* monoclinic Co2Ni2GeSi3 (space group Pm, no. 6): GGA-PBE formation energy per atom -0.45 eV atom⁻¹
* rhombohedral Ru2IrNiSi8 (space group R3m, no. 160): vdW-DF-cx (remark: doubtful: it includes the strain energy of another functional's geometry) formation energy per atom -0.35 eV atom⁻¹
* TaNb2N3 (space group P-3m1): MACE-MPA-0 (machine-learned potential) formation energy per atom -0.94 eV atom⁻¹
* monoclinic MgCd2ZnSe4 (space group Pm, no. 6): MACE-MPA-0 (machine-learned potential) formation energy per atom -0.80 eV atom⁻¹
* rhombohedral GeSiCSn (space group R3m, no. 160): rev-vdW-DF2 formation energy per atom 0.20 eV atom⁻¹
* rhombohedral CaHgH3 (space group R3c, no. 161): GGA-PBEsol formation energy per atom -0.12 eV atom⁻¹
* trigonal ZnHg5Te6 (space group P31m, no. 157): GGA-PBE (remark: doubtful: it includes the strain energy of another functional's geometry) formation energy per atom -0.19 eV atom⁻¹
* tetragonal CdSnSe2 (space group P4/nmm, no. 129): DFT-LDA formation energy per atom -0.15 eV atom⁻¹
* trigonal TlIn3P4 (space group P3m1, no. 156): GGA-PBEsol formation energy per atom -0.09 eV atom⁻¹
* monoclinic PdMnTe2Se2 (space group P2/m, no. 10): PET-OMat-S (machine-learned potential) formation energy per atom -0.32 eV atom⁻¹
* trigonal Li18Sn5Si3 (space group P3m1, no. 156): r²SCAN (remark: doubtful: it includes the strain energy of another functional's geometry) formation energy per atom -0.33 eV atom⁻¹
* orthorhombic InGa2P2As (space group Imm2, no. 44): DFT-LDA formation energy per atom -0.30 eV atom⁻¹
* α-Ga2O3 (space group R-3c): r²SCAN (remark: doubtful: it includes the strain energy of another functional's geometry) formation energy per atom -2.10 eV atom⁻¹ [lab value: Ga2O3 (β, monoclinic, C2/m): formation enthalpy = -1089.1 kJ/mol, or -2.2576 eV/atom]
* monoclinic HfVSiGe (space group Cm, no. 8): PET-OMAD-S (machine-learned potential) formation energy per atom -0.34 eV atom⁻¹
* orthorhombic BaCaHf2O6 (space group Pmm2, no. 25): r²SCAN+rVV10 (remark: doubtful: it includes the strain energy of another functional's geometry) formation energy per atom -3.74 eV atom⁻¹
* NiMo2 (space group Fm-3m): r²SCAN formation energy per atom 0.73 eV atom⁻¹
* rhombohedral Sc4InN5 (space group R-3m, no. 166): SevenNet-l3i5+D3(BJ) (machine-learned potential) formation energy per atom -1.66 eV atom⁻¹
* CaSrZr2O6 (space group Cmmm): GGA-PBE formation energy per atom -3.27 eV atom⁻¹
* orthorhombic Fe2Co2PtNi3 (space group Pmm2, no. 25): GGA-PBE formation energy per atom -0.11 eV atom⁻¹
* triclinic In2AlGaS6 (space group P1, no. 1): GGA-PBEsol formation energy per atom -0.70 eV atom⁻¹
* orthorhombic Cu5AuSn2 (space group Amm2, no. 38): r²SCAN (remark: doubtful: it includes the strain energy of another functional's geometry) formation energy per atom 0.02 eV atom⁻¹
* InGaPSb (space group Pmm2): GGA-PBEsol formation energy per atom -0.12 eV atom⁻¹
* willemite-II Si3N4: PW91 formation energy per atom -1.13 eV atom⁻¹ [lab value: Si3N4 (β, P63): formation enthalpy = -852 kJ/mol]
* orthorhombic PbVCSn (space group Pmm2, no. 25): r²SCAN+rVV10 (remark: doubtful: it includes the strain energy of another functional's geometry) formation energy per atom 0.61 eV atom⁻¹